Q: What does r2SCAN+U give for Co3ZnCa8Si8O28 [P-4]?
A: The mean Bader charge on calcium atoms is 1.66 e, the mean Bader charge on zinc atoms is 1.35 e, the mean Bader charge on cobalt atoms is 1.38 e, the mean Bader charge on silicon atoms is 3.30 e and the mean Bader charge on oxygen atoms is -1.61 e.